Computed values

DFT (PBEsol) predicts that AuAg2Pd6Mg3 (#12) (under biaxial strain of -0.8% in the (001) plane) (remark: without LO-TO splitting) has a top zone-centre optical mode of 262 cm^-1.
DFT (PBEsol) predicts that ZnHg3S3Te (#6) (at the lattice parameters of Cd3ZnS3Te) has a lowest Γ-point phonon frequency excluding acoustic modes (imaginary reported as negative) of 22.85 cm^-1.
DFT (r2SCAN) predicts that Cu2Ru4NbTa (#139) (remark: without LO-TO splitting) has a top zone-centre optical mode of 246 cm^-1.
v2-sregTM gives Ni2Y2Te (#187) (under biaxial strain of -2% in the (0001) plane) a D(E) averaged from about 0.2 eV below to about 0.2 eV above EF of 1.106 states/eV per atom.